Computed values

Mg3Y3ZnSi2 in P-62m | PET-MAD-S 1.6 (machine-learned potential) | bulk modulus: 65 GPa